First-principles data

We ran DFT (r2SCAN) on Ca4AgSnN2 [Amm2] and found that its computed energy band gap is 0.0 eV.

When Ge3S5Te [P3m1] is calculated with optB88-vdW, the computed energy band gap is 0.0 eV.

We ran B1WC on mercurous azide (HgN3) [P21/c] (at p = 2 GPa) and found that its computed energy band gap is 3.2 eV.

We ran DFT (r2SCAN) on Y3As4 [I-43d] and found that its computed energy band gap is 0.0 eV.

When Ba2SiOSe3 [P21/m] is calculated with hybrid DFT (HSE06), the computed energy band gap is 3.4 eV.

We ran vdW-DF2 on NbW3S3Se5 [P3m1] and found that its computed energy band gap is 0.0 eV.

We ran DFT (PBEsol) on In2BN3 [P3m1] and found that its computed energy band gap is 0.2 eV.

When FeCo3Ni [P21/m] (on the lattice of FeCo3Pt) is calculated with PBEsol+DMFT, the computed energy band gap is 0.0 eV.